Relaxed structures from a DFT study of these cases:
- interstitial O in Mo2C (Pbcn)
- a neutral C vacancy in Mo2C (Pbcn)
- O trapped at a vacancy of C in Mo2C (Pbcn)
- a neutral Mo vacancy in Mo2C (Pbcn)
- O trapped at a vacancy of Mo in Mo2C (Pbcn)
- O migration by the interstitial mechanism in Mo2C (Pbcn)

They can include metastable forms, forms that only their symmetry keeps from distorting, and reference structures, such as a clean host or a free molecule. Many lattices were held, and may come from another functional. Learned potentials proposed many of the starting structures, and made any amorphous part.

A supercell (48 C, 96 Mo and 1 O atoms), relaxed in r2SCAN:
145
Lattice="0 -6.053 -10.4277 0 -6.053 10.4277 -14.1713 -6.053 0" pbc="T T T"
C -9.446 -9.823 -9.123
C -2.347 -6.817 -9.147
Mo -10.591 -11.372 -8.223
Mo -5.942 -8.338 -8.216
Mo -1.165 -5.306 -8.235
Mo -13.006 -12.845 -7.402
Mo -8.247 -9.818 -7.406
Mo -3.564 -6.804 -7.427
C -11.805 -11.362 -6.52
C -9.447 -8.338 -6.517
C -4.724 -8.336 -6.516
C -2.369 -5.31 -6.509
Mo -10.606 -12.847 -5.627
Mo -10.647 -9.818 -5.629
Mo -5.927 -9.819 -5.627
Mo -5.888 -6.792 -5.626
Mo -1.169 -6.793 -5.633
Mo -12.973 -14.393 -4.798
Mo -13.007 -11.363 -4.806
Mo -8.304 -11.372 -4.811
Mo -12.952 -8.338 -4.819
Mo -8.248 -8.341 -4.799
Mo -3.526 -8.33 -4.798
Mo -3.569 -5.309 -4.791
C -11.816 -12.848 -3.914
C -7.101 -12.837 -3.921
C -14.154 -9.824 -3.915
C -9.448 -9.823 -3.911
C -4.724 -9.816 -3.912
C -0.012 -9.821 -3.907
C -7.098 -6.8 -3.916
C -2.36 -6.792 -3.904
Mo -10.649 -14.387 -3.025
Mo -10.606 -11.368 -3.029
Mo -5.878 -11.362 -3.025
Mo -10.642 -8.335 -3.023
Mo -5.92 -8.331 -3.019
Mo -1.206 -8.335 -3.02
Mo -5.921 -5.316 -3.03
Mo -1.143 -5.323 -3.021
Mo -1.121 -2.297 -3.042
Mo -12.977 -15.87 -2.195
Mo -13.011 -12.844 -2.19
Mo -8.296 -12.839 -2.192
Mo -12.917 -9.83 -2.203
Mo -8.25 -9.814 -2.195
Mo -3.523 -9.826 -2.192
Mo -8.294 -6.797 -2.194
Mo -3.574 -6.749 -2.193
Mo -3.591 -3.765 -2.223
C -9.45 -14.391 -1.306
C -11.794 -11.372 -1.302
C -2.362 -11.407 -1.303
C -7.098 -11.347 -1.304
C -14.039 -8.322 -1.288
C -9.444 -8.339 -1.301
C -4.715 -8.326 -1.306
C -0.008 -8.326 -1.301
C -7.1 -5.319 -1.305
C -2.362 -5.279 -1.303
O -2.361 -2.341 -1.303
Mo -10.644 -15.867 -0.412
Mo -10.601 -12.85 -0.413
Mo -5.929 -12.824 -0.402
Mo -10.639 -9.821 -0.406
Mo -5.918 -9.816 -0.411
Mo -1.2 -9.827 -0.416
Mo -10.599 -6.786 -0.415
Mo -5.883 -6.791 -0.417
Mo -1.15 -6.749 -0.413
Mo -5.978 -3.777 -0.404
Mo -1.132 -3.765 -0.384
Mo -1.003 -0.641 -0.349
Mo -13.017 -17.415 0.418
Mo -12.974 -14.384 0.413
Mo -8.252 -14.388 0.416
Mo -12.974 -11.368 0.423
Mo -8.293 -11.363 0.416
Mo -3.538 -11.368 0.414
Mo -12.902 -8.354 0.446
Mo -8.246 -8.334 0.418
Mo -3.517 -8.335 0.413
Mo -8.289 -5.315 0.422
Mo -3.58 -5.323 0.414
Mo -3.603 -2.297 0.435
C -11.796 -12.853 1.31
C -7.099 -12.841 1.317
C -14.148 -9.831 1.313
C -9.44 -9.817 1.311
C -4.711 -9.821 1.301
C 0.001 -9.816 1.305
C -11.794 -6.784 1.314
C -7.079 -6.795 1.307
C -2.363 -6.792 1.297
C -4.741 -3.771 1.308
Mo -10.646 -14.394 2.192
Mo -10.602 -11.365 2.197
Mo -5.881 -11.36 2.189
Mo -10.636 -8.336 2.197
Mo -5.922 -8.341 2.192
Mo -1.197 -8.33 2.191
Mo -5.887 -5.31 2.2
Mo -1.154 -5.31 2.184
Mo -1.197 -2.283 2.19
Mo -12.967 -15.872 3.02
Mo -13.006 -12.845 3.019
Mo -8.29 -12.845 3.024
Mo -12.969 -9.822 3.034
Mo -8.242 -9.816 3.024
Mo -3.517 -9.818 3.02
Mo -8.288 -6.794 3.02
Mo -3.555 -6.793 3.026
Mo -3.516 -3.747 3.011
C -11.81 -11.366 3.914
C -7.084 -11.366 3.907
C -9.447 -8.338 3.91
C -4.723 -8.336 3.906
C 0 -8.336 3.909
C -7.09 -5.309 3.913
C -2.354 -5.311 3.902
C 0 -2.284 3.915
Mo -10.604 -12.845 4.797
Mo -10.652 -9.816 4.797
Mo -5.926 -9.822 4.786
Mo -1.208 -9.799 4.81
Mo -5.889 -6.792 4.795
Mo -1.16 -6.804 4.821
Mo -1.207 -3.765 4.801
Mo -13.014 -11.361 5.632
Mo -8.293 -11.365 5.624
Mo -8.258 -8.336 5.624
Mo -3.526 -8.336 5.631
Mo -3.558 -5.305 5.629
C -11.795 -12.841 6.504
C -9.455 -9.817 6.51
C -4.747 -9.831 6.508
C -2.376 -6.817 6.54
Mo -10.601 -11.363 7.405
Mo -5.992 -8.354 7.376
Mo -1.186 -5.314 7.407
Mo -12.965 -12.824 8.223
Mo -8.256 -9.821 8.227
Mo -3.72 -6.694 8.17
C -11.797 -11.347 9.125
C -4.855 -8.322 9.109

A supercell (48 C, 96 Mo and 1 O atoms), relaxed in r2SCAN:
145
Lattice="0 -6.053 -10.4277 0 -6.053 10.4277 -14.1713 -6.053 0" pbc="T T T"
C -9.447 -9.814 -9.126
C -2.364 -6.801 -9.112
Mo -10.603 -11.361 -8.238
Mo -5.921 -8.331 -8.232
Mo -1.159 -5.313 -8.232
Mo -12.993 -12.844 -7.406
Mo -8.245 -9.813 -7.415
Mo -3.559 -6.779 -7.381
C -11.803 -11.361 -6.52
C -9.449 -8.339 -6.524
C -4.711 -8.33 -6.507
C -2.339 -5.307 -6.523
Mo -10.603 -12.84 -5.632
Mo -10.649 -9.816 -5.629
Mo -5.921 -9.81 -5.626
Mo -5.914 -6.812 -5.649
Mo -1.128 -6.801 -5.636
Mo -12.951 -14.393 -4.806
Mo -12.996 -11.36 -4.801
Mo -8.29 -11.352 -4.81
Mo -12.962 -8.335 -4.803
Mo -8.253 -8.336 -4.81
Mo -3.503 -8.316 -4.784
Mo -3.567 -5.253 -4.797
C -11.803 -12.841 -3.912
C -7.101 -12.829 -3.922
C -14.162 -9.81 -3.909
C -9.446 -9.817 -3.911
C -4.73 -9.806 -3.913
C -7.126 -6.803 -3.924
C -2.303 -6.79 -3.933
Mo -6.08 -5.267 -3.067
Mo -10.651 -14.387 -3.023
Mo -10.601 -11.361 -3.021
Mo -5.894 -11.355 -3.034
Mo -10.645 -8.339 -3.021
Mo -5.94 -8.33 -3.003
Mo -1.145 -8.347 -3.021
Mo -1.114 -5.324 -3.009
Mo -1.204 -2.292 -3.012
O -4.17 -5.541 -2.873
Mo -12.952 -15.876 -2.196
Mo -12.997 -12.844 -2.187
Mo -8.294 -12.836 -2.192
Mo -3.539 -9.861 -2.191
Mo -12.958 -9.807 -2.194
Mo -8.233 -9.804 -2.2
Mo -8.317 -6.786 -2.194
Mo -3.51 -3.753 -2.195
Mo -3.292 -7.082 -2.022
C -14.138 -14.404 -1.294
C -9.46 -14.371 -1.299
C -11.803 -11.354 -1.305
C -7.086 -11.363 -1.308
C -2.348 -11.371 -1.29
C -4.766 -8.374 -1.27
C -14.166 -8.331 -1.304
C -9.448 -8.341 -1.303
C -7.116 -5.297 -1.292
C -2.289 -5.303 -1.271
Mo -10.641 -15.869 -0.415
Mo -10.605 -12.835 -0.412
Mo -5.885 -12.843 -0.417
Mo -10.647 -9.813 -0.415
Mo -5.924 -9.84 -0.394
Mo -1.195 -9.815 -0.408
Mo -10.608 -6.794 -0.413
Mo -5.884 -6.78 -0.425
Mo -1.121 -6.814 -0.373
Mo -5.937 -3.75 -0.398
Mo -1.194 -3.75 -0.403
Mo -1.152 -0.738 -0.401
Mo -13.006 -17.416 0.412
Mo -12.952 -14.401 0.421
Mo -8.244 -14.388 0.411
Mo -12.989 -11.353 0.42
Mo -8.291 -11.365 0.409
Mo -3.553 -11.37 0.425
Mo -12.96 -8.338 0.414
Mo -8.246 -8.334 0.411
Mo -8.291 -5.308 0.414
Mo -3.534 -5.31 0.407
Mo -3.515 -2.296 0.409
Mo -3.529 -8.341 0.457
C -14.169 -15.874 1.307
C -11.807 -12.842 1.304
C -7.084 -12.847 1.299
C -14.16 -9.814 1.308
C -9.447 -9.817 1.294
C -4.723 -9.837 1.321
C -11.808 -6.788 1.304
C -7.071 -6.787 1.29
C -2.351 -6.793 1.321
C -4.717 -3.768 1.302
Mo -10.645 -14.387 2.193
Mo -10.605 -11.359 2.192
Mo -5.884 -11.375 2.196
Mo -10.647 -8.334 2.188
Mo -5.925 -8.334 2.184
Mo -1.195 -8.345 2.203
Mo -5.88 -5.302 2.193
Mo -1.149 -5.301 2.203
Mo -1.201 -2.289 2.2
Mo -12.965 -15.868 3.022
Mo -13.005 -12.842 3.018
Mo -8.289 -12.847 3.009
Mo -12.96 -9.817 3.021
Mo -8.255 -9.818 3.012
Mo -3.524 -9.828 3.042
Mo -8.285 -6.79 3.011
Mo -3.556 -6.776 3.028
Mo -3.52 -3.762 3.024
C -14.165 -14.386 3.912
C -11.803 -11.364 3.906
C -7.092 -11.358 3.899
C -14.159 -8.339 3.908
C -9.449 -8.332 3.901
C -4.731 -8.313 3.89
C -7.086 -5.301 3.902
C -2.354 -5.299 3.919
Mo -10.61 -12.851 4.794
Mo -10.647 -9.814 4.794
Mo -5.955 -9.781 4.764
Mo -1.198 -9.819 4.804
Mo -5.893 -6.776 4.796
Mo -1.147 -6.782 4.803
Mo -1.193 -3.759 4.81
Mo -13.002 -11.372 5.624
Mo -8.323 -11.348 5.59
Mo -8.25 -8.326 5.615
Mo -3.502 -8.304 5.567
Mo -3.548 -5.295 5.643
C -4.771 -9.677 6.444
C -11.802 -12.849 6.518
C -14.14 -9.838 6.507
C -9.455 -9.806 6.512
C -2.353 -6.787 6.522
Mo -10.607 -11.366 7.407
Mo -5.944 -8.297 7.411
Mo -1.16 -5.303 7.408
Mo -13.007 -12.842 8.232
Mo -8.268 -9.793 8.228
Mo -3.557 -6.79 8.232
C -11.806 -11.366 9.126
C -4.713 -8.341 9.125

A supercell (48 C, 96 Mo and 1 O atoms), relaxed in r2SCAN:
145
Lattice="0 -6.053 -10.4277 0 -6.053 10.4277 -14.1713 -6.053 0" pbc="T T T"
Mo -12.984 -11.36 -9.988
C -9.439 -9.814 -9.126
C -0.088 -6.8 -9.083
Mo -10.552 -11.353 -8.19
Mo -5.964 -8.335 -8.195
Mo -12.951 -12.845 -7.403
Mo -8.247 -9.82 -7.399
Mo -3.541 -6.794 -7.432
C -14.128 -14.379 -6.464
C -11.788 -11.355 -6.496
C -9.442 -8.333 -6.513
C -4.71 -8.32 -6.522
C -2.374 -5.309 -6.512
Mo -10.574 -12.838 -5.601
Mo -10.645 -9.808 -5.617
Mo -5.929 -9.811 -5.619
Mo -5.878 -6.788 -5.642
Mo -1.16 -6.78 -5.627
Mo -12.957 -14.392 -4.792
Mo -13.006 -11.373 -4.803
Mo -8.278 -11.353 -4.796
Mo -12.964 -8.333 -4.8
Mo -8.235 -8.335 -4.801
Mo -3.519 -8.348 -4.8
Mo -3.555 -5.301 -4.787
C -14.158 -15.871 -3.9
C -11.8 -12.843 -3.903
C -7.084 -12.841 -3.908
C -14.166 -9.818 -3.916
C -9.443 -9.811 -3.905
C -4.727 -9.818 -3.91
C -7.07 -6.793 -3.918
C -2.364 -6.8 -3.921
Mo -10.641 -14.395 -3.011
Mo -10.591 -11.365 -3.016
Mo -5.884 -11.364 -3.017
Mo -10.634 -8.334 -3.022
Mo -5.929 -8.341 -3.011
Mo -1.19 -8.328 -3.026
Mo -5.888 -5.308 -3.022
Mo -1.166 -5.298 -3.029
Mo -1.195 -2.288 -3.016
Mo -12.963 -15.874 -2.176
Mo -12.996 -12.85 -2.185
Mo -8.287 -12.84 -2.194
Mo -12.962 -9.838 -2.202
Mo -8.236 -9.811 -2.193
Mo -3.514 -9.8 -2.208
Mo -8.274 -6.801 -2.199
Mo -3.561 -6.801 -2.204
Mo -3.527 -3.765 -2.195
C -9.441 -14.385 -1.305
C -11.793 -11.372 -1.305
C -7.098 -11.351 -1.307
C -2.411 -11.335 -1.308
C -14.104 -8.335 -1.331
C -9.439 -8.339 -1.304
C -4.717 -8.34 -1.301
C 0.001 -8.336 -1.299
C -7.093 -5.325 -1.311
C -2.387 -5.332 -1.315
Mo -1.059 -3.912 -0.51
Mo -10.632 -15.864 -0.421
Mo -10.603 -12.844 -0.402
Mo -5.902 -12.824 -0.403
Mo -10.626 -9.831 -0.422
Mo -5.912 -9.833 -0.415
Mo -1.205 -9.827 -0.417
Mo -10.563 -6.782 -0.438
Mo -5.876 -6.792 -0.414
Mo -1.161 -6.799 -0.41
Mo -5.939 -3.788 -0.424
Mo -12.966 -14.4 0.411
Mo -8.248 -14.39 0.413
Mo -12.998 -11.361 0.406
Mo -8.286 -11.368 0.417
Mo -8.231 -8.345 0.417
Mo -3.531 -8.329 0.431
Mo -8.281 -5.318 0.413
Mo -3.577 -5.324 0.408
O -1.846 -2.245 0.38
Mo -3.573 -11.407 0.46
Mo -12.961 -8.306 0.463
Mo -3.756 -2.215 0.473
C -11.806 -12.854 1.311
C -7.091 -12.843 1.31
C -14.14 -9.824 1.332
C -9.436 -9.829 1.304
C -4.703 -9.843 1.301
C -0.002 -9.824 1.305
C -11.648 -6.78 1.317
C -7.08 -6.8 1.303
C -2.363 -6.793 1.307
C -4.766 -3.778 1.31
Mo -10.646 -14.392 2.197
Mo -10.605 -11.371 2.204
Mo -5.885 -11.364 2.194
Mo -1.209 -11.354 2.172
Mo -10.628 -8.367 2.209
Mo -5.923 -8.346 2.186
Mo -1.194 -8.334 2.194
Mo -5.894 -5.314 2.199
Mo -1.168 -5.288 2.191
Mo -1.241 -2.274 2.325
Mo -12.976 -15.875 3.034
Mo -13.011 -12.843 3.024
Mo -8.287 -12.842 3.022
Mo -12.967 -9.838 3.038
Mo -8.232 -9.818 3.02
Mo -3.53 -9.82 3.034
Mo -8.275 -6.799 3.028
Mo -3.562 -6.804 3.025
Mo -3.551 -3.785 3.035
C -11.811 -11.368 3.919
C -7.085 -11.364 3.913
C -9.433 -8.343 3.921
C -4.733 -8.338 3.913
C -0.001 -8.33 3.916
C -7.083 -5.308 3.917
C -2.367 -5.304 3.911
Mo -10.607 -12.847 4.798
Mo -10.636 -9.82 4.803
Mo -5.928 -9.819 4.806
Mo -1.204 -9.812 4.8
Mo -5.892 -6.799 4.799
Mo -1.169 -6.789 4.797
Mo -1.203 -3.762 4.81
Mo -13.011 -11.37 5.641
Mo -8.278 -11.364 5.631
Mo -8.237 -8.34 5.633
Mo -3.523 -8.338 5.625
Mo -3.569 -5.309 5.628
C -11.799 -12.846 6.515
C -9.445 -9.819 6.518
C -4.722 -9.816 6.52
C -2.37 -6.801 6.52
Mo -10.601 -11.37 7.405
Mo -5.94 -8.342 7.408
Mo -1.177 -5.305 7.385
Mo -13.012 -12.818 8.233
Mo -8.238 -9.819 8.23
Mo -3.584 -6.773 8.236
C -11.789 -11.352 9.12
C -4.762 -8.334 9.111
Mo -1.065 -6.662 9.901

A supercell (48 C, 96 Mo and 1 O atoms), relaxed in r2SCAN:
145
Lattice="0 -6.053 -10.4277 0 -6.053 10.4277 -14.1713 -6.053 0" pbc="T T T"
C -9.446 -9.817 -9.125
C -2.348 -6.796 -9.123
Mo -10.606 -11.365 -8.232
Mo -5.956 -8.352 -8.225
Mo -1.156 -5.322 -8.242
Mo -13.014 -12.844 -7.409
Mo -8.253 -9.822 -7.407
Mo -3.57 -6.787 -7.406
C -11.807 -11.367 -6.519
C -9.451 -8.338 -6.517
C -4.731 -8.333 -6.522
C -2.354 -5.311 -6.524
Mo -10.608 -12.852 -5.629
Mo -10.649 -9.821 -5.631
Mo -5.927 -9.825 -5.639
Mo -5.885 -6.784 -5.625
Mo -1.165 -6.801 -5.638
Mo -12.972 -14.394 -4.799
Mo -13.01 -11.375 -4.805
Mo -8.294 -11.359 -4.802
Mo -12.95 -8.35 -4.819
Mo -8.25 -8.341 -4.803
Mo -3.529 -8.341 -4.805
Mo -3.551 -5.306 -4.797
C -11.809 -12.851 -3.912
C -7.108 -12.843 -3.921
C -14.162 -9.827 -3.927
C -9.451 -9.82 -3.911
C -4.731 -9.818 -3.917
C -0.007 -9.82 -3.915
C -7.098 -6.798 -3.917
C -2.361 -6.808 -3.917
Mo -10.651 -14.393 -3.021
Mo -10.604 -11.371 -3.022
Mo -5.918 -11.341 -3.038
Mo -10.643 -8.337 -3.025
Mo -5.932 -8.335 -3.02
Mo -1.203 -8.341 -3.023
Mo -5.889 -5.31 -3.038
Mo -1.169 -5.316 -3.04
Mo -1.158 -2.265 -3.029
Mo -12.974 -15.871 -2.201
Mo -13.009 -12.848 -2.195
Mo -8.304 -12.835 -2.182
Mo -12.935 -9.84 -2.224
Mo -8.255 -9.813 -2.192
Mo -3.535 -9.825 -2.198
Mo -8.292 -6.794 -2.19
Mo -3.576 -6.788 -2.211
Mo -3.494 -3.857 -2.216
C -9.45 -14.388 -1.305
C -11.806 -11.372 -1.301
C -2.374 -11.368 -1.311
C -7.104 -11.345 -1.291
C -14.024 -8.341 -1.312
C -9.45 -8.335 -1.299
C -4.723 -8.335 -1.309
C -0.002 -8.34 -1.303
C -7.102 -5.326 -1.312
C -2.345 -5.33 -1.292
C -2.449 -2.288 -1.305
Mo -10.644 -15.873 -0.414
Mo -10.611 -12.847 -0.414
Mo -5.913 -12.738 -0.353
Mo -10.649 -9.816 -0.411
Mo -5.927 -9.815 -0.409
Mo -1.198 -9.826 -0.414
Mo -10.604 -6.789 -0.415
Mo -5.879 -6.79 -0.406
Mo -1.143 -6.78 -0.406
Mo -5.949 -3.876 -0.424
Mo -1.16 -3.763 -0.437
Mo -1.159 -0.773 -0.446
Mo -12.99 -17.402 0.423
Mo -12.967 -14.4 0.41
Mo -8.255 -14.393 0.412
Mo -12.996 -11.374 0.427
Mo -8.314 -11.366 0.423
Mo -3.546 -11.344 0.424
Mo -12.931 -8.348 0.435
Mo -8.252 -8.335 0.422
Mo -3.527 -8.324 0.414
Mo -8.278 -5.307 0.426
Mo -3.574 -5.329 0.416
Mo -3.553 -2.224 0.472
C -11.803 -12.853 1.309
C -7.101 -12.834 1.312
C -14.159 -9.826 1.311
C -9.45 -9.815 1.311
C -4.718 -9.816 1.306
C -0.001 -9.822 1.302
C -11.805 -6.787 1.308
C -7.084 -6.802 1.308
C -2.357 -6.801 1.302
C -4.725 -3.76 1.304
Mo -10.65 -14.393 2.195
Mo -10.605 -11.367 2.202
Mo -5.886 -11.351 2.192
Mo -10.645 -8.334 2.194
Mo -5.921 -8.341 2.194
Mo -1.198 -8.342 2.192
Mo -5.898 -5.293 2.179
Mo -1.158 -5.314 2.181
Mo -1.206 -2.302 2.192
Mo -12.969 -15.875 3.021
Mo -13.012 -12.841 3.018
Mo -8.294 -12.846 3.027
Mo -12.97 -9.814 3.024
Mo -8.244 -9.818 3.026
Mo -3.513 -9.819 3.021
Mo -8.287 -6.8 3.02
Mo -3.555 -6.794 3.025
Mo -3.522 -3.754 3.005
C -11.813 -11.365 3.913
C -7.084 -11.362 3.915
C -14.17 -8.342 3.911
C -9.45 -8.341 3.91
C -4.722 -8.34 3.91
C 0.001 -8.335 3.908
C -7.092 -5.314 3.91
C -2.359 -5.311 3.903
Mo -10.606 -12.844 4.797
Mo -10.652 -9.819 4.801
Mo -5.926 -9.809 4.815
Mo -1.2 -9.808 4.803
Mo -5.879 -6.789 4.795
Mo -1.16 -6.793 4.804
Mo -1.209 -3.767 4.798
Mo -13.012 -11.366 5.629
Mo -8.293 -11.37 5.626
Mo -3.51 -8.35 5.617
Mo -8.257 -8.345 5.636
Mo -3.57 -5.309 5.623
C -11.805 -12.846 6.51
C -9.453 -9.823 6.519
C -4.715 -9.828 6.511
C -2.377 -6.794 6.522
Mo -5.955 -8.292 7.294
Mo -10.603 -11.369 7.407
Mo -1.176 -5.303 7.405
Mo -12.995 -12.818 8.225
Mo -8.256 -9.811 8.227
Mo -3.587 -6.795 8.222
C -11.799 -11.354 9.124
O -5.045 -8.261 9.174

A supercell (48 C, 96 Mo and 1 O atoms), relaxed in r2SCAN:
145
Lattice="0 -6.053 -10.4277 0 -6.053 10.4277 -14.1713 -6.053 0" pbc="T T T"
Mo -13.026 -11.394 -10.033
Mo -3.803 -8.015 -9.828
C -9.451 -9.828 -9.126
C -2.293 -6.765 -9.077
Mo -10.611 -11.366 -8.242
Mo -5.971 -8.348 -8.193
Mo -1.153 -5.299 -8.219
Mo -13.003 -12.847 -7.414
Mo -8.26 -9.836 -7.4
Mo -3.568 -6.771 -7.365
C -11.806 -11.365 -6.526
C -9.443 -8.341 -6.51
C -4.734 -8.329 -6.507
C -2.361 -5.292 -6.506
Mo -10.607 -12.846 -5.632
Mo -10.643 -9.822 -5.625
Mo -5.934 -9.824 -5.621
Mo -5.89 -6.783 -5.614
Mo -1.168 -6.804 -5.646
Mo -12.965 -14.391 -4.81
Mo -12.998 -11.379 -4.809
Mo -8.291 -11.362 -4.798
Mo -12.956 -8.332 -4.819
Mo -8.239 -8.335 -4.801
Mo -3.527 -8.348 -4.801
Mo -3.543 -5.288 -4.771
C -14.164 -15.879 -3.916
C -11.804 -12.853 -3.91
C -7.089 -12.845 -3.909
C -14.15 -9.837 -3.941
C -9.449 -9.812 -3.91
C -4.729 -9.819 -3.903
C -7.078 -6.783 -3.898
C -2.357 -6.819 -3.924
Mo -1.159 -5.332 -3.061
Mo -10.652 -14.396 -3.017
Mo -10.592 -11.376 -3.022
Mo -5.902 -11.353 -3.019
Mo -10.635 -8.323 -3.028
Mo -5.932 -8.34 -3.015
Mo -1.188 -8.348 -3.025
Mo -5.867 -5.291 -3.01
Mo -12.96 -15.879 -2.205
Mo -12.999 -12.839 -2.192
Mo -8.298 -12.843 -2.197
Mo -12.923 -9.85 -2.241
Mo -8.253 -9.806 -2.193
Mo -3.532 -9.808 -2.18
Mo -8.282 -6.784 -2.186
Mo -3.571 -6.827 -2.226
Mo -3.473 -3.696 -2.158
C -14.113 -8.347 -1.364
C -14.151 -14.398 -1.313
C -9.45 -14.398 -1.301
C -11.776 -11.376 -1.302
C -2.365 -11.355 -1.314
C -7.119 -11.341 -1.311
C -9.444 -8.322 -1.301
C -4.743 -8.337 -1.294
C -2.445 -5.363 -1.324
C -7.075 -5.304 -1.298
Mo -0.913 -4.112 -0.619
Mo -1.271 -0.858 -0.511
Mo -10.656 -15.871 -0.407
Mo -10.597 -12.853 -0.406
Mo -5.95 -12.831 -0.409
Mo -10.644 -9.806 -0.415
Mo -5.933 -9.825 -0.408
Mo -1.185 -9.832 -0.426
Mo -10.607 -6.789 -0.409
Mo -5.867 -6.778 -0.393
Mo -1.175 -6.841 -0.418
Mo -5.907 -3.768 -0.407
O -2.32 -2.764 -0.417
Mo -12.965 -14.391 0.416
Mo -8.25 -14.402 0.416
Mo -12.94 -11.353 0.448
Mo -8.303 -11.358 0.416
Mo -3.552 -11.317 0.433
Mo -12.99 -8.336 0.396
Mo -8.241 -8.336 0.414
Mo -3.542 -8.331 0.431
Mo -3.609 -5.396 0.406
Mo -8.282 -5.314 0.411
C -14.162 -15.882 1.293
C -11.78 -12.871 1.32
C -7.118 -12.84 1.317
C -9.445 -9.81 1.306
C -4.752 -9.811 1.324
C -11.816 -6.8 1.296
C -7.085 -6.788 1.311
C -2.357 -6.812 1.313
C -4.697 -3.769 1.302
C -0.028 -3.752 1.295
Mo -10.643 -14.402 2.202
Mo -10.6 -11.361 2.202
Mo -5.897 -11.367 2.196
Mo -10.649 -8.338 2.194
Mo -5.937 -8.334 2.216
Mo -1.19 -8.347 2.181
Mo -5.893 -5.291 2.199
Mo -1.151 -5.315 2.174
Mo -1.217 -2.288 2.259
Mo -12.956 -15.867 3.007
Mo -13.007 -12.836 3.014
Mo -8.289 -12.839 3.038
Mo -12.966 -9.825 3.003
Mo -8.239 -9.816 3.023
Mo -3.531 -9.81 3.025
Mo -8.289 -6.792 3.023
Mo -3.557 -6.79 3.033
Mo -3.531 -3.752 3.018
C -14.161 -14.388 3.896
C -11.804 -11.361 3.91
C -7.081 -11.354 3.923
C -14.163 -8.345 3.905
C -9.449 -8.34 3.91
C -4.725 -8.335 3.925
C -7.091 -5.315 3.92
C -2.361 -5.302 3.893
Mo -10.6 -12.843 4.8
Mo -10.648 -9.818 4.806
Mo -5.916 -9.819 4.831
Mo -1.194 -9.816 4.792
Mo -5.885 -6.785 4.806
Mo -1.154 -6.791 4.781
Mo -1.197 -3.786 4.8
Mo -13.003 -11.365 5.621
Mo -8.282 -11.364 5.638
Mo -8.251 -8.337 5.624
Mo -3.507 -8.332 5.632
Mo -3.564 -5.292 5.619
C -11.805 -12.84 6.515
C -9.442 -9.817 6.521
C -2.371 -6.776 6.502
C -4.696 -9.805 6.551
Mo -1.133 -8.292 7.327
Mo -10.602 -11.363 7.406
Mo -5.944 -8.333 7.409
Mo -1.157 -5.318 7.406
Mo -13.014 -12.834 8.227
Mo -8.242 -9.815 8.238
Mo -3.602 -6.747 8.203
C -11.805 -11.364 9.127
C -4.761 -8.298 9.108
